DFT results

LaAuSe2 in No. 58 (-4.5% biaxial strain parallel to (010), zero out-of-plane strain) was studied in r2SCAN+SOC, where its ΔE vs. the undeformed cell equals 35.69 meV per atom and its mean biaxial stress (tension positive) equals -4.882 GPa. Ga2SeS in No. 156 (+1.5% axial strain in the [1-100] direction) was studied in r2SCAN+D3(BJ), where its ΔE vs. the undeformed cell equals 1.636 meV per atom and its uniaxial stress σ (positive in tension) equals 1.510 GPa. Within OFR2, LaCu2InO4 in No. 164 ((0001) biaxial strain, ε = -3%) is found to have a ΔE vs. the undeformed cell of 13.89 meV per atom and a mean biaxial stress (tension positive) of -5.025 GPa. wurtzite CdS in P63mc (+2% uniaxial strain along [0001], other dimensions held) was studied in DFT-LDA, where its ΔE vs. the undeformed cell equals 3.075 meV per atom and its uniaxial stress σ (positive in tension) equals 2.006 GPa. Within r2SCAN meta-GGA, AgSeO3 in P21/m (+3% biaxial strain in the (001) plane) is found to have a ΔE vs. the undeformed cell of 8.659 meV per atom and a mean biaxial stress (tension positive) of 3.508 GPa. Within DFT-LDA, CdHgS2 in P3m1 (-1.2% biaxial strain in the (0001) plane) is found to have a ΔE vs. the undeformed cell of 2.421 meV per atom and a mean biaxial stress (tension positive) of -1.220 GPa. Mg5S3Se2 in No. 8 ((001) biaxial strain, ε = +2.4%) was studied in DFT (PBEsol), where its ΔE vs. the undeformed cell equals 4.871 meV per atom and its mean biaxial stress (tension positive) equals 1.330 GPa. Within PET-OMAD-S (machine-learned potential), thortveitite-type In2Ge2O7 in C2/m (+1% biaxial strain in the (001) plane) is found to have a ΔE vs. the undeformed cell of 1.414 meV per atom and a mean biaxial stress (tension positive) of 1.722 GPa. Within AM05, wurtzite ZnO in P63mc (-1.5% biaxial strain in the (10-10) plane) is found to have a ΔE vs. the undeformed cell of 3.304 meV per atom and a mean biaxial stress (tension positive) of -2.781 GPa. Within r2SCAN meta-GGA, BaAg2GeSSe3 in P1 (+2% uniaxial strain along [100], other dimensions held) is found to have a ΔE vs. the undeformed cell of 1.898 meV per atom and a uniaxial stress σ (positive in tension) of 1.141 GPa. Within DFT-LDA, villiaumite (sodium fluoride) ((111) biaxial strain, ε = -3%) is found to have a ΔE vs. the undeformed cell of 8.304 meV per atom and a mean biaxial stress (tension positive) of -3.497 GPa. Zr2Fe2Al in No. 71 (uniaxial [100] strain of +3%, laterally clamped) was studied in SevenNet-l3i5 (machine-learned potential), where its ΔE vs. the undeformed cell equals 7.388 meV per atom and its uniaxial stress σ (positive in tension) equals 4.843 GPa. Within PET-OMat-S (machine-learned potential), Ag2InBS4 in I-4 (+1% biaxial strain in the (001) plane) is found to have a ΔE vs. the undeformed cell of 0.803 meV per atom and a mean biaxial stress (tension positive) of 0.618 GPa. SrZnO2 (strontium zinc oxide) in No. 166 (+2.4% biaxial strain parallel to (0001), zero out-of-plane strain) was studied in DFT (PBEsol), where its ΔE vs. the undeformed cell equals 6.363 meV per atom and its mean biaxial stress (tension positive) equals 2.600 GPa. Na2Pd3O4 in No. 71 (-2% axial strain in the [001] direction) was studied in r2SCAN meta-GGA, where its ΔE vs. the undeformed cell equals 1.805 meV per atom and its uniaxial stress σ (positive in tension) equals -2.407 GPa. Li3TaSe2Te2 in No. 35 (-0.75% axial strain in the [010] direction) was studied in r2SCAN meta-GGA, where its ΔE vs. the undeformed cell equals 0.071 meV per atom and its uniaxial stress σ (positive in tension) equals -0.089 GPa.